Simulation summary

Experiment gives Si0.5Ge0.5 (alloy, amorphous) an optical gap of 1.43 eV (film, hydrogenated a-Si,Ge:H, about 50 at.% Ge, magnetron sputtered, Tauc plot). Within HSE06, SiGe (P-4m2) is found to have a computed band gap of 1.0 eV.
Within HSE06, KCaBr3 (Cmcm) (-0.75% biaxial strain in the (001) plane) is found to have a computed band gap of 5.7 eV.